Computed values

Calculations on I$_{\mathrm{Te}}$ (site 2 of 7) in Ge$_2$Sb$_4$SeTe$_7$ [Pm] (substitution level 1/14) with HSE06 (remark: doubtful: it includes the strain energy of another functional's geometry) yield a substitution energy E$_{sub}$ of 0.49 eV. Calculations on Pt$_{\mathrm{Li}}$ in LiSr$_2$SiO$_4$F [P2$_1$/m] (substitution level 1/4) with r²SCAN yield a substitution energy E$_{sub}$ of 6.45 eV. With OFR2, we obtain for Ti substituting for Si in TaSi2 [P3112] (1 in 18) (remark: doubtful: it includes the strain energy of another functional's geometry) a substitution energy E$_{sub}$ of 0.79 eV. With HSE06, we obtain for Li$_{\mathrm{Al}}$ in CsCl-type RuAl (substitution level 1/16) a substitution energy E$_{sub}$ of 3.20 eV. With HSE06+D3(BJ), we obtain for Cd$_{\mathrm{Bi}}$ in Ca$_2$Bi$_2$Se$_5$ [P-3m1] (substitution level 1/8) (remark: doubtful: it includes the strain energy of another functional's geometry) a substitution energy E$_{sub}$ of 0.74 eV. With HSE06, we obtain for P substituting for As in KZnAs [P-6m2] (1 in 12) (remark: doubtful: it includes the strain energy of another functional's geometry) a substitution energy E$_{sub}$ of 0.15 eV. Calculations on Cu$_{\mathrm{Pb}}$ in PbCd$_3$SSe$_3$ [Pmm2] (substitution level 1/4) with GGA-PBEsol yield a substitution energy E$_{sub}$ of 0.34 eV. Calculations on Sb substituting for Mn (site 2 of 2) in MnBi2S4 [P-1] (1 in 4) with r2SCAN+rVV10 (remark: not the ground state; doubtful: it includes the strain energy of another functional's geometry) yield a substitution energy E$_{sub}$ of 2.73 eV. Calculations on Zn$_{\mathrm{In}}$ in SrInP [P3m1] (substitution level 1/9) with LAK (remark: doubtful: it includes the strain energy of another functional's geometry) yield a substitution energy E$_{sub}$ of 0.85 eV. Calculations on S$_{\mathrm{O}}$ (6-fold site) in hexagonal La$_2$O$_3$ (substitution level 1/18) with GGA-PBEsol yield a substitution energy E$_{sub}$ of 2.01 eV. With GGA-PBEsol, we obtain for Cl$_{\mathrm{Se}}$ (site 1 of 2) in LaIr$_4$Se$_8$ [R-3m] (substitution level 1/16) a substitution energy E$_{sub}$ of -0.49 eV. With optB88-vdW, we obtain for Al$_{\mathrm{S}}$ (site 2 of 3) in HfS$_3$ [P2$_1$/m] (substitution level 1/24) (remark: doubtful: it includes the strain energy of another functional's geometry) a substitution energy E$_{sub}$ of 0.26 eV. Calculations on a vanadium-on-Mo substitution in ordered TaW$_{0.5}$Mo$_{0.5}$ [Fm-3m] (substitution level 1/8) with GGA-PBEsol yield a substitution energy E$_{sub}$ of 0.37 eV. Calculations on Pd$_{\mathrm{Au}}$ in Nb$_6$RhAu [Pm-3] (substitution level 1/4) with GGA-PBEsol yield a substitution energy E$_{sub}$ of -0.13 eV. With r²SCAN, we obtain for Si substituting for P in AgZnPO4 [I-4] (1 in 5) a substitution energy E$_{sub}$ of 0.67 eV. Calculations on Lu$_{\mathrm{Hf}}$ (next to 4 S, 1 Se and 1 Te) in Hf$_5$S$_6$Se$_2$Te$_2$ [Cm] (substitution level 1/10) with r2SCAN+D3(BJ) (remark: doubtful) yield a substitution energy E$_{sub}$ of -0.54 eV. Calculations on Nb$_{\mathrm{Ti}}$ in TiVAl$_2$ [P4/mmm] (substitution level 1/9) with HSE06 yield a substitution energy E$_{sub}$ of 0.07 eV. Calculations on Fe$_{\mathrm{Zn}}$ in Zr$_3$Zn$_4$Se [I4/mcm] (substitution level 1/16) with r²SCAN (remark: doubtful) yield a substitution energy E$_{sub}$ of 0.86 eV. Calculations on Ge substituting for Al (4-fold site) in PdAl4Si [R-3m] (1 in 16) with GGA-PBEsol (remark: doubtful) yield a substitution energy E$_{sub}$ of 0.23 eV. Calculations on Y$_{\mathrm{In}}$ in In$_2$Ge$_2$O$_7$ [Fd-3m] (substitution level 1/8) with AM05 (remark: doubtful: it includes the strain energy of another functional's geometry) yield a substitution energy E$_{sub}$ of -5.44 eV. Calculations on P substituting for S (site 6 of 8) in S8Ta2VW [P3m1] (sublattice concentration 1/24) with r2SCAN+D3(BJ) yield a substitution energy E$_{sub}$ of 1.93 eV. Calculations on Be substituting for Ru in RuB2 [Pmmn] (1 in 8) with LDA (remark: doubtful: it includes the strain energy of another functional's geometry) yield a substitution energy E$_{sub}$ of 2.21 eV. Calculations on Bi substituting for Te in K3TeH [Pm-3m] (1 in 8) with LDA (remark: doubtful: it includes the strain energy of another functional's geometry) yield a substitution energy E$_{sub}$ of 2.62 eV. Calculations on I$_{\mathrm{S}}$ (site 2 of 3) in ordered PbS$_{0.875}$Se$_{0.125}$ [Cmmm] (substitution level 1/14) with MACE-MPA-0 (machine-learned potential) yield a substitution energy E$_{sub}$ of 0.36 eV.